Computed values

[DFT-PBEsol] Ir4N (Pm-3m): lowest optical phonon at the zone centre (negative if imaginary) = -366.6 cm⁻¹
[BEEF-vdW] ordered In0.5Al0.5Sb (P4/mmm): volume = 26.5 Å³/atom
[DFT-r2SCAN] Ga3AlP2N2 (Amm2): density = 4.427 g/cm³, mean distance to the nearest neighbour = 2.073 Å, lattice constant a = 3.531 Å, lattice constant b = 7.017 Å, lattice constant c = 9.874 Å, mean distance from the N site to its 4 nearest neighbours = 2.029 Å
[DFT-PBEsol] GaB2NSb2 (P3m1): elastic constant C33 = 244.9 GPa, elastic constant C44 = 55.86 GPa, Poisson's ratio (Hill average) = 0.232, longitudinal speed of sound in a polycrystal = 5.689 km/s, transverse speed of sound in a polycrystal = 3.360 km/s, elastic Debye temperature = 438.7 K
[AM05] HfMn3P2 (I4mm): energy of formation = -0.73 eV/atom
[AM05] MoAuZn (P4mm): volume = 15.1 Å³/atom
[DFT-HSE06] Ba2Sr2AsSbI2 (P2/m): density = 4.476 g/cm³, mean distance to the nearest neighbour = 3.323 Å, lattice constant a = 8.410 Å, lattice constant b = 4.850 Å, lattice constant c = 8.622 Å, β of the conventional cell = 108.2 °
[MACE-MPA-0 (machine-learned potential)] ScRuGa (Cmcm): shear modulus (Hill average) = 52.18 GPa, Young's modulus (Hill average) = 131.0 GPa, Poisson's ratio (Hill average) = 0.255, longitudinal speed of sound in a polycrystal = 4.781 km/s, transverse speed of sound in a polycrystal = 2.741 km/s, elastic Debye temperature = 351.2 K
[r2SCAN+D4] BaSrAlGa3O8 (P3): highest zone-centre vibration of the computed cell = 891.2 cm⁻¹
[LDA+U] SrCuO2 (Cmcm), at 5 GPa: density of states within about 0.2 eV of the Fermi level = 0.167 states/eV per atom
[GFN1-xTB (tight binding)] wurtzite GaAs, sheared by +2.25% between the [0001] and [11-20] axes: lowest optical phonon at the zone centre (negative if imaginary) = 47.24 cm⁻¹
[rVV10] VHfS4 (P-6m2), at the lattice parameters of WHfS4: lowest optical phonon at the zone centre (negative if imaginary) = 20.15 cm⁻¹